First-principles data

gaseous WF5Cl (name: chloropentafluorotungsten) was studied in G0W0@ωB97X-D3(BJ)//ωB97X-D3(BJ) (remark: not checked against measurements), where its binding energy of occupied level 7 counted down from the HOMO, degenerate levels counted once equals 17.9 eV, its binding energy of occupied level 8 counted down from the HOMO, degenerate levels counted once equals 18.2 eV, its binding energy of occupied level 9 counted down from the HOMO, degenerate levels counted once equals 18.6 eV, its binding energy of occupied level 10 counted down from the HOMO, degenerate levels counted once equals 18.9 eV, its binding energy of occupied level 11 counted down from the HOMO, degenerate levels counted once equals 19.4 eV and its binding energy of occupied level 12 counted down from the HOMO, degenerate levels counted once equals 26.3 eV.
Within rev-vdW-DF2, CH3C5H5* → CH3C5H4* + H* on Rh(100) (MeCpH: 1-methylcyclopentadiene) (remark: this method missed its lab check) is found to have an E<sub>TS</sub> − E<sub>IS</sub>, with the adsorbed reactant as initial state of 0.18 eV and a transition-state energy referenced to the vapor-phase reactant of -2.48 eV.
Within r2SCAN ΔSCF on r2SCAN+rVV10 geometries, an O atom (in ORu; bonded to Ru, and to 2 Ta of the surface) of reacted RuO4 (split into ORu (on Ta) and 3 × O (on Ta)) on pristine Ta(110) (adsorbed at an areal density of 0.81/nm²) (remark: its lab check passed, but had no case like this; other products may be lower) is found to have an O 1s binding energy (referenced to the Fermi level, calibrated to one measured line) of 530.50 eV.
Within DFT-HSE06, a Cl interstitial defect adjacent to a substitutional S impurity in Si-I (most favourable atomic arrangement for each defect charge) is found to have a formation energy relative to the unstrained crystal at -1.5% hydrostatic volume strain, defect charge 0 of 188 meV, a formation energy relative to the unstrained crystal at +1.5% hydrostatic volume strain, defect charge 0 of -187 meV, an E<sub>f</sub>(ε) − E<sub>f</sub>(0) for charge state q = 0, biaxial strain ε = -2% in the (001) plane, most favorable orientation of 60 meV, an E<sub>f</sub>(ε) − E<sub>f</sub>(0) for charge state q = 0, biaxial strain ε = +2% in the (001) plane, most favorable orientation of -443 meV, a strain-induced shift in formation energy for the lowest-energy defect orientation, uniaxial stress along [110], -1% strain, q = 0 of -38 meV and a strain-induced shift in formation energy for the lowest-energy defect orientation, uniaxial stress along [110], +1% strain, q = 0 of -164 meV.
The reaction O-H* + Sn(NMe2)4 → O-Sn(NMe2)3* + HNMe2 (first ligand exchange) on monoclinic HfO<sub>2</sub>(-111) with a hydroxylated surface: terminal OH 2.3 nm⁻², bridging OH 2.3 nm⁻², H<sub>2</sub>O 2.3 nm⁻² (1.31 nm² surface cell) was studied in HSE06-D3(BJ)//r2SCAN+rVV10 (remark: r2SCAN+rVV10 missed its lab check on barriers; a barrierless path may exist; the path ends above the lowest product, and the step's own rise may be far lower), where its overall kinetic barrier for reaction and desorption (largest cumulative climb between any state and a later one) equals 1.02 eV.
The reaction O-H* + O-GeBr3* → (O)2GeBr2* + HBr (later ligand exchange; following O-H* + GeBr4 → O-GeBr3* + HBr; the grafted Ge is bonded to one O of the surface) on a-SiO<sub>2</sub> surface with an areal OH density of 4.1 × 10¹⁴ cm⁻² (1.45 nm² supercell) was studied in HSE06-D3(BJ)//r2SCAN+rVV10 (remark: r2SCAN+rVV10 missed its lab check on barriers; one patch of a glass that a learned potential made), where its energy barrier equals 1.35 eV and its transition-state energy relative to the adsorbed products equals 0.55 eV.
Within DFT-r2SCAN, Ag at the (20-21)[1-210] symmetric tilt grain boundary in hcp Ru (substituting for Ru, 1.39 solute atoms per nm²) is found to have a nearest-neighbor Ag-Ru distance (shortest) of 2.72 angstrom, a net Bader charge of the Ag solute atom of -0.09 e and a solute-induced expansion normal to the boundary (relative to the clean boundary) of 0.03 angstrom.
An O atom (bonded to 1 In and 3 Zn; 3.71 Å from the defect) at interstitial H (charge -1; as H on metal; nearest metals Zn at 1.7 Å, In at 2.0 Å, Zn at 2.7 Å, In at 2.8 Å and Zn at 2.9 Å) in a-InZnO (In:Zn = 1:2) was studied in HSE06 on r2SCAN geometries (remark: such values missed their lab check; a learned potential made the glass; usually not the lowest form at this charge; includes a lasting rearrangement of the glass), where its nuclear quadrupole coupling constant C_Q of ¹⁷O equals 3.69 MHz.
Within DLPNO-CCSD(T)/CBS//B3LYP-D4 plus ωB97M-V/SMD solvation, the aqueous reaction SiF3(N(CH3)(SiH3)) + H3PO4 → SiH3(NHCH3) + SiF3(OP(O)(OH)2) (undissociated molecules at 1 mol/L in pure water, no explicit solvent) (remark: checked against only a few measurements) is found to have a change in Gibbs energy on reaction at 25 °C of -12.1 kJ/mol.
Within PBE0-D3(BJ)/SMD//B3LYP-D4 with 12 explicit outer waters, the aqueous complexation of [V(H<sub>2</sub>O)<sub>6</sub>]³⁺ with the dianion C<sub>2</sub>O<sub>4</sub>²⁻ yielding [V(C<sub>2</sub>O<sub>4</sub>)(H<sub>2</sub>O)<sub>4</sub>]⁺ plus 2 H<sub>2</sub>O (ligand, in any protonation state: oxalate) (remark: the same calculation in ωB97M-V/SMD missed its lab check; the method's mean absolute error on like measurements is 3.3 log units) is found to have a log stability constant (log₁₀ K) at 25 °C of 9.7.
A Cu interstitial defect in B1 PbS was studied in r2SCAN+rVV10, where its net atomic charge of Cu from Bader analysis, defect charge state +1 equals 0.43 e.
Mo((CH<sub>3</sub>)<sub>3</sub>CN)2Cl<sub>2</sub>* → Mo((CH<sub>3</sub>)<sub>3</sub>CN)2Cl* + Cl* on Mo(110) with 11.4 Si nm⁻² preadsorbed (surface cell area 1.75 nm²) was studied in harmonic transition-state theory on r2SCAN+rVV10//rev-vdW-DF2 (remark: the same calculation in rev-vdW-DF2 missed its lab check on clean surfaces' barriers; the surface itself rearranges; an adsorbed state may be short-lived; may be too fast, as any rise to the separated fragments isn't counted), where its 200 °C forward rate constant, log10(k/s⁻¹) equals 9.7, its 300 °C forward rate constant, log10(k/s⁻¹) equals 10.3 and its 400 °C forward rate constant, log10(k/s⁻¹) equals 10.7.
The band of the O-H stretch of hydrogen-bonded OH bonded to Ga and In (one mode per cell) at the reacting site before the step O-ZrCl3* + H2O → O-ZrCl2(OH)* + HCl (earlier: ZrCl4 binds at O-H and loses Cl as HCl) on amorphous InGaZnO<sub>4</sub> surface model (OH coverage = 6.9 nm⁻²) (cell area 1.2 nm²) was studied in DFT-PBEsol (remark: not checked against measurements; one small patch, and a learned potential made the glass; other bonds also changed, which the equation doesn't show), where its IR intensity per cell from the dynamic dipole normal to the surface equals 14 km/mol.
Within r2SCAN+rVV10//rev-vdW-DF2, the reaction SiH2I2* → SiH2I* + I* on Si-terminated tetragonal MoSi2(112) precovered with 5.6 I per nm² (1.24 nm² cell) (remark: the same calculation in rev-vdW-DF2 missed its lab check on clean surfaces' barriers; the barrier may be far too high, as the path may not begin at the reactant's lowest pose; the surface itself rearranges; the layer rearranges into a higher form than its reference, and a lower one may exist; the search may have missed a lower arrangement of the layer) is found to have a transition-state energy referenced to the vapor-phase reactant of 0.85 eV.
A surface In atom (bonded to 5 O; 1.5 Å below the adsorbate-free surface's top heavy atom) beside the adsorbed product of the step O-H* + GaEt3 → O-GaEt2* + C2H6 on surface-hydroxylated bixbyite-structured In<sub>2</sub>O<sub>3</sub>(111) bearing 3.4 bridge-bonded OH per nm² (adsorbed at an areal density of 0.56/nm²) was studied in r2SCAN ΔSCF on r2SCAN+rVV10 geometries (remark: its lab check passed, but had no case like this; the product may have lower forms), where its In 3d5/2 BE shift from the substrate signal equals 0.50 eV, its In 3d5/2 core-level shift excluding final-state screening, relative to the same line of the substrate equals 0.46 eV and its final-state contribution to the In 3d5/2 core-level shift relative to the substrate peak equals 0.04 eV.
Within DFT-r2SCAN, an In atom (bonded to 6 O; 3.94 Å from the defect) at interstitial H (charge -1; as H on metal; nearest metals Ga at 1.6 Å, In at 2.8 Å, In at 3.1 Å, In at 3.3 Å and Ga at 3.3 Å) in In-Ga-Zn oxide (amorphous, 4:1:1 metal atomic ratio) (remark: such values missed their lab check, which had only other elements; a learned potential made the glass; usually not the lowest form at this charge) is found to have a QCC C_Q for In-115 of -161 MHz and an EFG asymmetry parameter η of 0.88.
Within r2SCAN+rVV10, a single Ir adatom on Ir(111) with 1/4 ML of adsorbed C (remark: this method missed its lab check on metal adatoms; the added element's arrangement is assumed) is found to have an adatom adsorption energy, E<sub>ads</sub> = E(slab+atom) − E(slab) − E(atom) of -7.687 eV.
Within DFT-r2SCAN, one impact of a neutral 25 eV He atom on restructured amorphous Si<sub>3</sub>N<sub>4</sub> with fluorine and NH (perpendicular incidence, path 1.77 Å from H lying 0.7 Å above the top and 1.30 Å from N lying at the top itself, slab temperature 0 K, at the time of largest force on the projectile) (remark: not checked against measurements; one trajectory, not a mean; a learned potential made the glass) is found to have an E<sub>pot</sub> relative to the resting slab plus the isolated projectile of 13.86 eV.
C_Si at the (131) twin boundary in C54 TiSi<sub>2</sub> (Γ = 1/0.73 atoms/nm², orthorhombic axes labelled so that a < b < c) was studied in DFT-r2SCAN (remark: not checked against measurements), where its free-surface segregation energy from its most stable form, off the lattice sites beside an empty Si site, in bulk TiSi2 (negative if bound) (solute left where the cleavage finds it) equals -1.19 eV.
Within DFT-HSE06, F on O's site in amorphous In-Ga oxide (In:Ga = 1:5) (mean over sites) (remark: a learned potential made the glass; not checked against measurements; a lower hop is often missed; one hop doesn't show how mobile it is) is found to have a smallest single-hop migration energy barrier for F at charge +1 of 1.39 eV.
Within PBEsol ΔSCF on r2SCAN+rVV10 geometries, a Cl atom (in Cl3Hf; bonded to Hf) of the adsorbed product of the step HfCl4 → HfCl3* + Cl* on W(110) surface with a 1/2 ML (2×1) oxygen overlayer in threefold sites (adsorbed at an areal density of 0.88/nm²) (remark: its lab check passed, but had no case like this; the product may have lower forms) is found to have a Cl 2p3/2 binding energy (referenced to the Fermi level, calibrated to one measured line) of 199.07 eV.
Within rev-vdW-DF2 with spin-orbit coupling, a 6-layer stack of WSe2 in AbA CaC AbA CaC AbA BcB stacking (sites lettered from the bottom, anions in capitals) (remark: not checked against measurements) is found to have a V_2 − V_1 (mean electrostatic potential at each layer's atoms, layers numbered from the bottom) of 60.0 mV, a V_3 − V_2 (mean electrostatic potential at each layer's atoms, layers numbered from the bottom) of -49.4 mV, a V_4 − V_3 (mean electrostatic potential at each layer's atoms, layers numbered from the bottom) of 49.4 mV, a V_5 − V_4 (mean electrostatic potential at each layer's atoms, layers numbered from the bottom) of -51.8 mV and a V_6 − V_5 (mean electrostatic potential at each layer's atoms, layers numbered from the bottom) of -61.5 mV.
Within LAK on r2SCAN geometries, a Ga atom (neighbours O at 1.84, 1.90, 1.96 and 1.96 Å; H at 1.70 Å; nearest metal Ga at 3.20 Å; 1.7 Å from the defect) at interstitial H (charge -1; as H on metal; nearest metals Ga at 1.7 Å, Ga at 1.8 Å, Ga at 2.7 Å, Ga at 2.9 Å and Zn at 3.2 Å) in In-Ga-Zn oxide (amorphous, 1:4:1 metal atomic ratio) (remark: such values missed their lab check; a learned potential made the glass; usually not the lowest form at this charge) is found to have a ⁷¹Ga NMR quadrupolar coupling parameter C_Q of 15.3 MHz and an EFG asymmetry parameter η of 0.44.
Within ωB97M-V//ωB97X-D3(BJ), the gas-phase dissociative ionization e⁻ + CrO2Et2 → Cr(O)Et2 + O⁺ + 2 e⁻ (remark: not checked against measurements; unsure, as CCSD(T) disagrees; the double hybrid and the other functionals disagree) is found to have a thermochemical threshold at 0 K of 18.64 eV.